Calculated properties

| compound | space group | system | theory | remark | result |
|---|---|---|---|---|---|
| ordered Zr0.5Ti0.5GeO4 | Cm, no. 8 | neutral v_Ge (5-fold site), calculated in a cell of 36 atoms | PBEsol | - | net μ_spin per cell 4 μB; maximum local spin moment 0.775 μB |
| HfZr2N | Immm, no. 71 | (010) facet, 6.6 Å slab | v2-sregTM | - | DOS within ~0.2 eV of EF 0.767 states/eV per atom |
| CaAgTeF | P4/nmm, no. 129 | - | r2SCAN | doubtful | directionally averaged hole effective mass (harmonic mean) 0.502 m₀ |
| LaNiAgSi2 | P4/nmm, no. 129 | (100) facet, 8.3 Å slab | HISS | - | DOS within ~0.2 eV of EF 0.447 states/eV per atom |
| Cs2PdHgCl6 | I4/mmm, no. 139 | (100) facet, 14.8 Å slab | optB88-vdW | - | calculated minimum vertical band gap 1.246 eV |
| HfNi2Si2 | I4/mmm, no. 139 | Bi_Hf, 1 of 5 replaced | HISS | - | DOS within ~0.4 eV of EF 0.281 states/eV per atom |
| KAcSeTe | R3m, no. 160 | I_Se, 1 of 7 replaced | r2SCAN | doubtful | net μ_spin per cell 0.205 μB; maximum local spin moment 0.011 μB |
| CoPbO6At | P312, no. 149 | (11-20) facet, 7.8 Å slab | HSE06 | - | maximum local spin moment 0.999 μB |
| B2 TiRu | - | Cd_Ti, 1 of 16 replaced | PBEsol | - | substitution energy 2.17 eV |
| wurtzite magnesium selenide | - | C_Se, 1 of 24 replaced | LDA | - | net μ_spin per cell 1.997 μB |
| SrGaBi | Pnma, no. 62 | (110) facet, 8.4 Å slab | PBEsol | - | electron work function 3.48 eV |
| MgPd3O6 | Cmmm, no. 65 | neutral v_O (3-fold site), calculated in a cell of 40 atoms | DSH | - | calculated largest energy gap near the Fermi level 0.898 eV; calculated gap between the highest occupied and lowest unoccupied levels 0.898 eV |
| BaCuBi | P-6m2, no. 187 | (11-20) facet, 4.6 Å slab | r2SCAN | - | surface energy per unit area 0.61 J/m² |
| CaAgZn4 | F-43m, no. 216 | neutral v_Zn, 24 atoms per supercell, pure elements as reference | r2SCAN | - | E_form 0.22 eV |
| Zn5Cd3S2Se4Te2 | Cm | - | vdW-DF3-opt1 | doubtful: it includes the strain energy of another functional's geometry | E_form -0.56 eV atom⁻¹ |
| Cd3STe2 | P3m1, no. 156 | Bi_S, 1 of 4 replaced | MS1 | doubtful: the moment doesn't fit the electron count, so bands are partly filled on this k-mesh | calculated largest energy gap near the Fermi level 0.200 eV; calculated gap between the highest occupied and lowest unoccupied levels 0.000 eV |